Simulation summary

Calculations on GaCu6Y12 in No. 204 with r2SCAN yield a shear modulus of 29.0 GPa, a Young's modulus of 74.6 GPa, a Poisson ratio of 0.29, a density of 5.31 g/cm³, a hydrostatic bulk modulus of 58.4 GPa and a universal anisotropy index of 0.05.

With r2SCAN, we obtain for AgRuY2 in No. 225 a formation energy of -0.34 eV/atom.

Calculations on Chevrel-phase Mo6YbS8 with r2SCAN yield a sizes of spin moments (with spin-orbit coupling, Yb) of 0.28 μB and a net spin moment (with spin-orbit coupling) of 0.61 μB per formula unit.

Calculations on FeInAs2O8 in No. 119 with r²SCAN+U yield a mean electron effective mass of 15.00 m_e.

Calculations on AlCu3 in No. 123 with r2SCAN yield a states at the Fermi level of 0.28 per eV per atom.

Calculations on SnZn3S2F6 in No. 164 with HSE06 yield a computed band gap of 4.54 eV.

With HSE06, we obtain for CrBaF4 in No. 12 a computed least direct gap of 4.93 eV.

Calculations on TaAm2AlO6 in No. 87 with HSE06 yield a computed band gap of 1.31 eV.